compound	space group	theory	remark	average electron effective mass [m_0]
Ag2GaBO4	I-4	PBEsol	-	0.27
triclinic H$_{2}$GaCl$_{5}$	P1, #1	r²SCAN+D3(BJ)-ATM	-	0.86
MgHg2ZnTe3S	Cm	r2SCAN	-	0.09
tetragonal NaAlTe$_{2}$	I-42d, #122	PBEsol	-	0.20
monoclinic Cd$_{2}$HgZnS$_{4}$	Cm, #8	r2SCAN	-	0.13
monoclinic ordered GeS$_{0.25}$Te$_{0.75}$	C2/m, #12	PBEsol	doubtful: the gap is so narrow that the bands may be inverted	0.04
trigonal CdBe$_{5}$S$_{5}$Se	P3m1, #156	r²SCAN-L	-	0.88
rhombohedral In$_{3}$Ga$_{3}$Al$_{2}$As$_{8}$	R3m, #160	r2SCAN	-	0.05
triclinic CaAl$_{2}$SeTe$_{3}$	P1, #1	HSE06	-	0.62
monoclinic BeCuGaTe$_{3}$	Cm, #8	r²SCAN+SOC	-	0.22
tetragonal Cs$_{2}$SbO$_{3}$F	I4mm, #107	TASK	-	0.53
monoclinic CsKScBiSe$_{4}$	P2/m, #10	r²SCAN+D3(BJ)	doubtful	0.40
orthorhombic ScIn$_{2}$AlN$_{4}$	Amm2, #38	r²SCAN+rVV10	-	0.21
tetragonal In$_{4}$AlPSb$_{4}$	I-4m2, #119	HSE06	-	0.04
orthorhombic KNaC$_{2}$N$_{2}$	Pmc2$_{1}$, #26	MGGAC	doubtful	1.97
tetragonal ZrGeO$_{4}$	I4$_{1}$/amd, #141	r2SCAN	-	0.66